Simulation summary

- Nb(CH3O) adspecies on the Si termination of NbSi2(10-12): RPBE//rev-vdW-DF2 (remark: the same calculation in rev-vdW-DF2 missed its lab check) formation energy (against Nb(s), CH4(g), H2O(g) and H2(g)) -0.30 eV
- CH3CH2CH2CH adsorbed on the Pt(111) surface: optB88-vdW//rev-vdW-DF2 (remark: the same calculation in rev-vdW-DF2 missed its lab check) formation energy (against CH4(g) and H2(g)) 2.21 eV
- Ti(CH3CH(CH2)CH3)Cl3 adsorbed on Al-terminated γ-TiAl(110): RPBE//rev-vdW-DF2 (remark: the same calculation in rev-vdW-DF2 missed its lab check) formation energy (against Ti(s), CH4(g), HCl(g) and H2(g)) -1.19 eV
- cyclo[CH2CH2CH2CH2CH] adsorbed on Ru/Si-terminated CsCl-type RuSi(110): r²SCAN+rVV10//rev-vdW-DF2 (remark: the same calculation in rev-vdW-DF2 missed its lab check) formation energy (against CH4(g) and H2(g)) 4.20 eV
- SiHBr/MoSi2(110) (tetragonal phase, Mo/Si-terminated): RPBE//rev-vdW-DF2 (remark: the same calculation in rev-vdW-DF2 missed its lab check; some starts fell apart, so it may be short-lived) formation energy (against SiH4(g), HBr(g) and H2(g)) -1.33 eV
- cyclo[CH2CHCHCHCHCH] adsorbed on Rh(111) precovered with 7.9 CO per nm², 1.01 nm² cell: RPBE//rev-vdW-DF2 (remark: the same calculation in rev-vdW-DF2 missed its lab check on clean surfaces) formation energy (against CH4(g) and H2(g)) 8.30 eV, change in adsorption energy from the clean surface (positive if weaker) 1.81 eV
- atomic Si adsorbed on Si-terminated TiSi(210) (axes b < c < a): optB88-vdW//rev-vdW-DF2 (remark: the same calculation in rev-vdW-DF2 missed its lab check) formation energy (against SiH4(g) and H2(g)) 0.14 eV
- SiClF2 adsorbed on Si-terminated Mo5Si3(110): optB88-vdW//rev-vdW-DF2 (remark: the same calculation in rev-vdW-DF2 missed its lab check) formation energy (against HF(g), SiH4(g), HCl(g) and H2(g)) -4.44 eV
- nitrogen substituting for oxygen in amorphous indium gallium zinc oxide (In:Ga:Zn = 1:1:2), at an O site originally bonded to Ga at 1.90 Å, Zn at 2.08 Å, In at 2.09 Å, Zn at 2.25 Å, Fermi level at the conduction band minimum, against ½N2 and ½O2: DD-PBE0 (remark: a learned potential made the glass; not checked against measurements, and a related check on crystals missed; a single hole may be bound too weakly; one site in one model) formation energy (charge 0) 4.70 eV
- CCHCHCC adsorbed on Sc/Si-terminated ScSi(010) (axes c < a < b): r²SCAN+rVV10//rev-vdW-DF2 (remark: the same calculation in rev-vdW-DF2 missed its lab check) formation energy (against CH4(g) and H2(g)) 7.58 eV
- TaHBr4 adsorbed on Al-terminated Al3Ta(110): RPBE//rev-vdW-DF2 (remark: the same calculation in rev-vdW-DF2 missed its lab check) formation energy (against Ta(s), HBr(g) and H2(g)) -4.30 eV
- CCHCHCC adsorbed on the Cu(111) surface: r²SCAN+rVV10//rev-vdW-DF2 (remark: the same calculation in rev-vdW-DF2 missed its lab check) formation energy (against CH4(g) and H2(g)) 8.92 eV
- adsorbed SiH2 on Co/Si-terminated CoSi(100): RPBE//rev-vdW-DF2 (remark: the same calculation in rev-vdW-DF2 missed its lab check) formation energy (against SiH4(g) and H2(g)) -0.47 eV
- self-trapped holes (a peroxide at charge +2) in amorphous In-Ga-Zn oxide (In:Ga:Zn = 4:2:3), on atoms within a few Å of an O site at the top of the valence band, originally bonded to Zn at 1.91 Å, In at 2.11 Å, In at 2.12 Å, Fermi level at the conduction band minimum, against the perfect film: HSE06 (relaxed in HSE06) (remark: a learned potential made the glass; not checked against measurements, and a related check on crystals missed; one site in one model) formation energy (charge +2) 3.02 eV, formation energy (charge +1) 1.58 eV
- SiOC(CH3)(CHC(CH3)(O))/Ru(10-11): RPBE//rev-vdW-DF2 (remark: the same calculation in rev-vdW-DF2 missed its lab check) formation energy (against CH4(g), H2O(g), SiH4(g) and H2(g)) 4.38 eV
- Al(Me-amd)Cl adsorbed on Al/Ir-terminated IrAl(110), Me-amd: N,N'-dimethylacetamidinate: RPBE//rev-vdW-DF2 (remark: the same calculation in rev-vdW-DF2 missed its lab check) formation energy (against Al(s), CH4(g), NH3(g), HCl(g) and H2(g)) 2.47 eV